Simulation summary

Crystal; Space group; System; Method; Remark; Principal ⁹¹Zr hyperfine value (smallest in size) [MHz]; Principal ⁹¹Zr hyperfine value (middle in size) [MHz]; Principal ⁹¹Zr hyperfine value (largest in size) [MHz]
ordered Hf0.5Zr0.5O2; Pc, No. 7; H–Al complex (H_{i}–Al_{Hf}), polar orthorhombic phase, Hf and Zr in alternate (001) planes, charge -1, spin 1/2, about C1 symmetry, nucleus: Zr with 7 O at 2.07 to 2.25 Å, 3.54 Å from the atom with the most spin; DFT-HSE06; "hardly checked against measurements for such a metal; this charge is never the stable one; much of the isotropic part may be the PAW potential's error; the isotropic part is numerically unsure by about 3 MHz; the orbital term is left out, and may be large; the isotropic part lacks core polarization"; -12.0; -15.3; -16.1
m-zirconia; -; vacancy–Ga complex (V_{O}–Ga_{Zr}), charge +2, spin 1/2, on the O site with 3 Zr at a mean 2.09 Å, about C1 symmetry, nucleus: Zr with 7 O at 2.04 to 2.30 Å, 4.47 Å from the atom with the most spin; DFT-HSE06; "the isotropic part is numerically unsure by about 3 MHz; the isotropic part lacks core polarization"; -0.58; -0.65; -2.71